Simulation summary

rev-vdW-DF2 gives the band of the Si-O stretch of OH bonded to Si (mixed with the bend of OH bonded to Si; motion of the slab's own bonds; 5 modes per cell) at the reacting site before the step O-H* + Hf(OEt)4 → O-Hf(OEt)3* + EtOH on Q³ α-cristobalite SiO₂(101) surface (4.9 SiOH nm⁻²) (slab model with a cell area of 1.6 nm²) (remark: not checked against measurements) a per-cell infrared absorption intensity for light polarized normal to the surface of 320 km/mol.